First-principles data

At the HISS level, a Ge DB backed by three Ge atoms near the Ge(001)/Al2O3 interface (0.7 Å into the Ge from interface 1, the upper (001) face of Ge against Al2O3, total charge +1, reaction: Ge-H → bare Ge + H in a nearby bond) (remark: one path at one site in one model; the bonds that change differ from those named; an end point may not be fully relaxed; the path dips below its start; not checked against measurements) shows an energy of the initial state relative to the neutral passivated site alone and a hole at the valence edge of Ge of 0.36 eV.